Relaxed structures from a DFT study of the aqueous cleavage of the Zr-O bond of Zr(OH)3-OZr(OH)3 (a cluster model of ZrO2) by water; 4 further explicit waters, hydrolysis

They can include metastable forms and fragments. Learned potentials proposed many of the starting structures.

The reactants' complex (16 H, 12 O and 2 Zr atoms, singlet), relaxed in B3LYP-D4 in a continuum of water:
30
pbc="F F F"
O -2.77 1.471 1.464
Zr -0.806 1.016 1.633
O -0.638 2.038 3.387
O -0.832 -0.89 2.423
O -0.925 -0.091 -0.293
Zr 0.101 -1.633 -1.386
O 1.405 -3.102 -1.817
O 0.452 -0.279 -2.872
O 1.887 -0.797 -0.231
O -1.552 -2.484 -2.135
O -0.577 2.843 0.209
O 1.269 1.098 1.339
O 0.757 2.276 -2.023
O -0.272 -2.679 0.633
H -3.272 2.137 0.978
H 0.206 2.172 3.841
H -0.607 -1.062 3.349
H -1.709 0.19 -0.79
H 1.026 -0.47 -3.629
H 2.443 -1.433 0.244
H 2.296 -3.297 -1.499
H -2.121 -3.187 -1.794
H -0.074 2.635 -0.634
H -1.405 3.266 -0.067
H 1.692 -0.023 0.418
H 1.733 1.911 1.101
H 0.654 1.336 -2.336
H 1.707 2.383 -1.862
H -0.472 -2.041 1.399
H 0.4 -3.302 0.949

The products' complex (16 H, 12 O and 2 Zr atoms, singlet), relaxed in B3LYP-D4 in a continuum of water:
30
pbc="F F F"
O 0.316 -2.474 -3.502
Zr -0.502 -0.827 -2.659
O 0.121 0.515 -4.058
O 1.492 -0.764 -1.522
O -0.864 1.11 -1.502
Zr 0.67 0.771 2.107
O 1.151 2.625 2.73
O 1.736 -0.245 3.487
O -0.967 0.514 3.777
O 0.082 -1.315 1.396
O -1.159 -1.598 -0.806
O -2.363 -1.04 -3.423
O 1.939 0.791 0.485
O -1.062 1.245 1.075
H 1.193 -2.839 -3.324
H 0.115 1.481 -4.05
H 1.688 -0.131 -0.75
H -0.47 1.94 -1.806
H 1.485 -0.979 4.062
H -0.674 0.467 4.701
H 0.829 3.467 2.38
H -0.411 -1.449 0.5
H 0.706 -2.048 1.503
H -2.102 -1.545 -0.596
H -1.749 1.09 3.768
H -3.065 -1.579 -3.032
H 2.312 -0.87 -2.026
H 2.443 1.585 0.258
H -1.948 0.942 1.318
H -0.941 1.162 -0.49

The products' complex (16 H, 12 O and 2 Zr atoms, singlet), relaxed in B3LYP-D4 in a continuum of water:
30
pbc="F F F"
O 1.768 -2.316 -2.506
Zr 0.755 -2.035 -0.781
O -0.872 -3.197 -2.029
O 1.361 -3.699 0.179
O -0.008 -0.171 -1.855
Zr -0.645 2.507 1.221
O -0.05 2.733 3.157
O -2.546 3.115 1.567
O 0.07 4.262 0.516
O 1.405 1.74 0.546
O 1.995 -0.751 0.241
O -0.946 -1.703 0.349
O -1.302 1.594 -0.57
O -0.8 0.349 1.919
H 1.462 -2.317 -3.422
H -0.566 -3.856 -2.673
H 2.063 -4.308 -0.09
H 0.542 0.263 -2.523
H -3.258 3.087 0.912
H 0.981 4.46 0.259
H -0.066 2.112 3.896
H 1.878 2.23 -0.142
H 1.642 0.757 0.43
H 2.604 -1.071 0.922
H -1.614 -3.605 -1.555
H -1.853 -1.753 0.018
H -2.245 1.409 -0.677
H -0.529 0.561 -1.346
H -0.857 -0.458 1.302
H -0.37 0.061 2.737
